1. orthorhombic Zr₃Si₄Se (space group Pmmn): r²SCAN density 5.45 g/cm³, energy above competing phases 9 meV/atom, cohesive energy 5.72 eV/atom, states at Fermi level 0.28 per eV per atom
2. orthorhombic Sc₄TiO₈ (space group Amm2): r²SCAN density 3.53 g/cm³, cohesive energy 7.05 eV/atom
3. tetragonal MgNi₂O₄ (space group I4₁/amd): r2SCAN+U density 4.90 g/cm³, energy above competing phases 37 meV/atom
4. karrooite (MgTi2O5) (space group Cmcm): r2SCAN+rVV10 density 3.68 g/cm³, energy above competing phases 8 meV/atom, cohesive energy 6.55 eV/atom [experimental value: density = 3.58 g/cm³]
5. Ga7GeAs3S4 (space group R3m): r2SCAN+rVV10 density 4.51 g/cm³, energy above competing phases 43 meV/atom, cohesive energy 3.66 eV/atom
6. rhombohedral RbScF₃ (space group R3̄m): r²SCAN density 3.86 g/cm³, energy above competing phases 186 meV/atom, cohesive energy 4.83 eV/atom
7. orthorhombic ordered Hf₀.₅Zr₀.₅Si (space group Amm2): r²SCAN density 7.85 g/cm³, energy above competing phases 3 meV/atom, cohesive energy 6.28 eV/atom, states at Fermi level 0.23 per eV per atom
8. hexagonal SrZrTe₂ (space group P6₃/mmc): r2SCAN+rVV10 density 6.11 g/cm³, energy above competing phases 240 meV/atom, cohesive energy 4.55 eV/atom, states at Fermi level 0.23 per eV per atom
9. CuAl4Sb3Te2 (space group I-4m2): r²SCAN density 4.59 g/cm³, energy above competing phases 16 meV/atom, cohesive energy 3.37 eV/atom
10. V2Mn5Co2Ga3 (space group I-4m2): r²SCAN density 7.56 g/cm³, cohesive energy 3.86 eV/atom, states at Fermi level 0.485 per eV per atom
11. TiNbS2 (space group Imm2): PBEsol density 5.76 g/cm³, energy above competing phases -3 meV/atom, states at Fermi level 0.51 per eV per atom
12. tetragonal CaOs₂O₆ (space group P4₂/mnm): r²SCAN density 8.09 g/cm³, energy above competing phases 23 meV/atom, cohesive energy 5.57 eV/atom